- MgCd3Hg2Te6 (P3m1): DFT-HSE06 volume 35.1 Å³/atom
- orthorhombic Al4AsP3 (Pmm2): PBEsol+D3 mean electron effective mass 0.29 m_e
- orthorhombic Ag4Hg (Immm): PET-MAD-S 1.6 (machine-learned potential) formation energy 0.02 eV/atom
- tetragonal AuBr6Cs2Cu (I4/mmm): MACE-MPA-0 (machine-learned potential) shear modulus (Hill average) 4.98 GPa, Young's modulus (Hill average) 13.09 GPa, elastic constant C11 20.90 GPa, elastic constant C12 12.46 GPa, elastic constant C13 3.68 GPa, elastic constant C33 24.24 GPa
- rhombohedral PbSrTe2 (R-3m): rSCAN (remark: doubtful: it includes the strain energy of another functional's geometry) formation energy -1.23 eV/atom
- tetragonal Ga7PSb6 (I-4m2): MACE-MPA-0 (machine-learned potential) (remark: without LO-TO splitting) highest zone-center phonon frequency 300 cm-1
- tetragonal Ag2I4S (I4/m): MACE-MPA-0 (machine-learned potential) (remark: doubtful: it relaxed to a cell whose proportions differ from the given one's by over 8%) formation energy -0.16 eV/atom
- tetragonal NiPt2Ru5 (I4/mmm): DFT-r2SCAN formation energy 0.13 eV/atom